We ran rev-vdW-DF2 on Nb in place of one Si atom 4.5 Å below the Si-terminated IrSi(011) surface (axes b < a < c) (remark: a whole plane shifted sideways, so it may depend on the slab's size) and found that its Δz of Nb from the topmost clean-surface atoms (positive outward) is -4.52 Å, its off-centre displacement of the niobium atom is 0.61 Å, its Nb–Ir NN distance is 2.47 Å, its Nb–Si NN distance is 2.90 Å, its Bader charge of the niobium atom is 1.46 e and its maximum atomic displacement d$_{max}$ in the host is 0.65 Å.